First-principles data

Within PBEsol, a freestanding sheet of ordered AlTe0.5Se0.5 (remark: doubtful) is found to have an ionization potential (IP) of 5.2 eV. Within PBE, a sheet of Ga4TeSe2S (remark: doubtful) is found to have an ionization potential (IP) of 5.5 eV. A sheet of Pb3Ge5S3Se5 (on the lattice of Sn3Ge5S3Se5) was studied in optB88-vdW (remark: doubtful), where its ionization potential (IP) equals 5.2 eV. A sheet of WSeTe (+3% biaxial strain in its plane) was studied in r²SCAN (remark: doubtful), where its ionization potential (IP) equals 4.7 eV. A freestanding sheet of MoSSe was studied in LDA (remark: doubtful), where its ionization potential (IP) equals 6.3 eV. A freestanding sheet of ordered Hg0.5Zn0.5Cl2 (at the lattice parameters of HgZnBr4) was studied in LDA, where its ionization potential (IP) equals 7.6 eV. Within RPBE, a freestanding sheet of InSe is found to have an ionization potential (IP) of 5.3 eV. Within PBE+D3(BJ), a freestanding sheet of SnGeSb4Te8 (-0.8% in-plane uniaxial strain perpendicular to the shortest lattice vector) (remark: doubtful) is found to have an ionization potential (IP) of 4.8 eV. Within PBE, a freestanding sheet of WTe2 is found to have an ionization potential (IP) of 4.7 eV. A freestanding sheet of Bi2S3 was studied in PBEsol, where its ionization potential (IP) equals 5.9 eV. A freestanding sheet of BiSrS2F was studied in LAK, where its ionization potential (IP) equals 5.4 eV. Within PBE+SOC, a freestanding sheet of ordered In0.5Ga0.5Te (remark: doubtful) is found to have an ionization potential (IP) of 4.9 eV.